First-principles data

K6Cu3MnTa2Se4S8 (space group Fddd)
functional: r²SCAN
volume: 26.8 Å³/atom

In4SbAsP2 (space group C2)
functional: r2SCAN+rVV10
bulk modulus: 61 GPa

lanthanum nickel oxide (La<sub>3</sub>Ni<sub>4</sub>O<sub>12</sub>) (space group R-3c), (01-12) face
functional: r²SCAN
surface energy: 1.54 J/m2

Sc2SnS4 (space group Cmcm)
functional: r²SCAN
bulk modulus: 63 GPa